According to r2SCAN, MgZn3Si2O8 (Cm) (remark: doubtful: the cell and its end members may not have kept one structure) has a formation energy referenced to the Cmc21 phases of Mg2SiO4 and Zn2SiO4 of 1.139 meV per atom.